HSE06 at r²SCAN's lattice predicts that carbon replacing nitrogen neighboring hydrogen in an interstitial position (C_N–H_i) in 2H-aluminum nitride (q = +4, point group C1) (remark: the structure may be metastable in r2SCAN) has a H-C bond distance at the defect site of 1.078 Å.